First-principles data

[r²SCAN] Al3Ir (P63/mmc), C_Ir-derived rearranged defect (remark: the lattice has imaginary phonons in one or more functionals; a host atom left its site as it relaxed; may depend on the cell's size): relaxation volume V_rel calculated with a supercell of 192 lattice sites = 5.9 Å³, distance from the point-defect atom to the closest aluminum atom = 2.01 Å, distance between the C defect atom and the centre of its original site = 1.93 Å
[HSE] HfO2 (Pca21), Ti on Hf's site next to interstitial H, in its lowest form at each charge (remark: not checked against measurements): ΔV_rel (q = -2, EF = EV) = 3.1 Å³, relaxation volume at charge -2, Fermi level at the bottom of the conduction band = 0.2 Å³
[r²SCAN] C (Fd-3m), Al on C's site next to Al on C's site, in its lowest form at each charge (remark: the pair may not be bound): ΔV_rel (q = -1, EF = EV) = 18.1 Å³, relaxation volume at charge -1, Fermi level at the bottom of the conduction band = 17.3 Å³, (dE_f/dε_∥)_min over orientations, (001) biaxial strain, tension positive, q = -1, EF = E_VBM = -965 meV/%, maximum dE_f/dε over defect orientations for biaxial tensile strain in the (001) plane, q = -1, EF at the VBM = -801 meV/%, dE_f/dε for uniaxial stress ∥ [110] (ε > 0 in tension, q = -1, EF = E_VBM, min. over orientations) = -497 meV/%, strain coefficient of the formation energy (tension positive) for uniaxial loading along [110] with free lateral relaxation, most positive over orientations, charge -1, Fermi level at EV = -294 meV/%
[r²SCAN] AuAl (P21/m), Al monovacancy complexed with N in an interstitial position, Al vacancy at Wyckoff 2e, nearest Au neighbor at 2.61 Å, β = 92° (remark: a host atom left its site as it relaxed; may depend on the cell's size; only metastable, as the same atoms are lower as a pair): relaxation volume V_rel calculated with a supercell of 240 lattice sites = 4.6 Å³, distance from the point-defect atom to the closest aluminum atom = 1.88 Å, N defect to vacant-site-center distance = 3.19 Å, net atomic charge of the N defect atom from Bader analysis = -2.17 e
[HSE] cubic Y2O3 (Ia-3), O monovacancy complexed with a substitutional Zr impurity at the Y site, most favourable atomic arrangement for each defect charge (remark: not checked against measurements): ΔV_rel (q = +1, EF = EV) = -5.6 Å³, relaxation volume at charge +1, Fermi level at the bottom of the conduction band = -1.0 Å³, (dE_f/dε_∥)_min over orientations, (001) biaxial strain, tension positive, q = +1, EF = E_VBM = 51 meV/%, maximum dE_f/dε over defect orientations for biaxial tensile strain in the (001) plane, q = +1, EF at the VBM = 58 meV/%, dE_f/dε for uniaxial stress ∥ [110] (ε > 0 in tension, q = +1, EF = E_VBM, min. over orientations) = 1 meV/%, strain coefficient of the formation energy (tension positive) for uniaxial loading along [110] with free lateral relaxation, most positive over orientations, charge +1, Fermi level at EV = 40 meV/%
[DD-r2SCAN] MgO, substitutional Re impurity at the Mg site, most favourable atomic arrangement for each defect charge (remark: not checked against measurements): ΔV_rel (q = +1, EF = EV) = 3.8 Å³, relaxation volume at charge +1, Fermi level at the bottom of the conduction band = 14.2 Å³
[HSEsol] hexagonal La2O3 (P-3m1), substitutional Hf impurity at the La site complexed with a substitutional Hf impurity at the La site, most favourable atomic arrangement for each defect charge (remark: not checked against measurements): relaxation volume of the defect with charge 0 = -5.4 Å³, formation energy sensitivity to equibiaxial tensile strain in the (001) plane for the defect with charge 0, ∂E_form/∂ε = 231 meV/%, strain derivative of the defect formation energy for uniaxial stress along [100] (tensile strain positive), charge state 0, minimum over defect orientations = -43 meV/%, strain derivative of the defect formation energy for uniaxial stress along [100] (tensile strain positive), charge state 0, maximum over defect orientations = 91 meV/%
[DD-r2SCAN] Ge, S on a lattice site complexed with B on a lattice site, most favourable atomic arrangement for each defect charge: relaxation volume of the defect with charge 0 = -17.9 Å³, lower bound over defect orientations of the formation energy change per unit tensile biaxial strain in the (001) plane, defect charge 0 = 78 meV/%, max. slope of formation energy vs. (001) biaxial tensile strain across orientational variants of the defect, charge 0 = 122 meV/%, strain derivative of the defect formation energy for uniaxial stress along [110] (tensile strain positive), charge state 0, minimum over defect orientations = -7 meV/%, strain derivative of the defect formation energy for uniaxial stress along [110] (tensile strain positive), charge state 0, maximum over defect orientations = 84 meV/%
[HSE] α-Al2O3 (R-3c), C on O's site next to Hf on Al's site, in its lowest form at each charge (remark: not checked against measurements): ΔV_rel (q = -1, EF = EV) = 17.4 Å³, relaxation volume at charge -1, Fermi level at the bottom of the conduction band = 9.2 Å³, gradient of formation energy against tensile biaxial strain, (001) plane, charge -1, p-type limit (EF at VBM) = -564 meV/%, dE_f/dε for uniaxial stress ∥ [100] (ε > 0 in tension, q = -1, EF = E_VBM, min. over orientations) = -202 meV/%, strain coefficient of the formation energy (tension positive) for uniaxial loading along [100] with free lateral relaxation, most positive over orientations, charge -1, Fermi level at EV = -193 meV/%
[GGA-PBEsol] CaF2 (Fm-3m), K in an interstitial position, in the lowest-energy configuration along its migration path (remark: not checked against measurements): ΔV_rel (q = +1, EF = EV) = 20.7 Å³, relaxation volume at charge +1, Fermi level at the bottom of the conduction band = 31.5 Å³
[r²SCAN] GaN, F in an interstitial position complexed with a substitutional Be impurity at the Ga site, most favourable atomic arrangement for each defect charge (remark: not checked against measurements): relaxation volume of the defect with charge 0 = 3.2 Å³, formation energy sensitivity to equibiaxial tensile strain in the (001) plane for the defect with charge 0, ∂E_form/∂ε = -117 meV/%, strain derivative of the defect formation energy for uniaxial stress along [100] (tensile strain positive), charge state 0, minimum over defect orientations = -83 meV/%, strain derivative of the defect formation energy for uniaxial stress along [100] (tensile strain positive), charge state 0, maximum over defect orientations = 39 meV/%
[DD-r2SCAN] wurtzite AlN (P63mc), O on N's site next to S on N's site, in its lowest form at each charge (remark: the pair may not be bound; not checked against measurements): ΔV_rel (q = +2, EF = EV) = 11.4 Å³, relaxation volume at charge +2, Fermi level at the bottom of the conduction band = 25.4 Å³, gradient of formation energy against tensile biaxial strain, (001) plane, charge +2, p-type limit (EF at VBM) = -67 meV/%, strain derivative of the defect formation energy under uniaxial tension along [100], charge state +2, Fermi level at the VBM = -24 meV/%